Task: estimate the r²SCAN+rVV10 result for Ga2V3O8 (Cmce).
Answer: shear modulus 72 GPa and E-modulus 189 GPa

Task: estimate the RPA, on RPBE's structures result for an orthorhombic monostrontium ruthenate(010) slab (sites: 1).
Answer: CH3 adsorption energy (RPA) 0.20 eV

Task: estimate the HSEsol result for Pb7Ga16CrTe16Se16 (C2).
Answer: calculated bandgap 2.02 eV

Experimentally, Mn5O8 (C2/m) has a density of 4.85 g/cm³ (monoclinic, 293 K).
Q: What does r²SCAN+U give for Mn5O8 (C2/m)?
A: The D_calc is 4.89 g cm⁻³ and the energy relative to competing phases is 0 meV atom⁻¹.

Q: What does HSE06+D3 give for Sb2Se3 (Pnma)?
A: The net magnetization is 0.00 μ_B/atom.

Task: estimate the DFT-HSE06 result for GeCN3H6I3 (P2_1/c).
Answer: calculated bandgap 3.24 eV

In experiments on CdGeP2 (chalcopyrite, I-42d), the electron affinity is 3.98 eV.
Q: What does band alignment in G0W0 (on r²SCAN's bands) give for a cadmium germanium diphosphide chalcopyrite(110) slab?
A: The ionization energy (G0W0) is 5.93 eV and the EA (G0W0, most stable surface) is 4.21 eV.

Q: What does RPBE give for the (10-10) surface of BaPd2Au3 (P6/mmm) (slab: large)?
A: The adsorption energy of atomic sulfur at the GGA-RPBE level is -1.15 eV.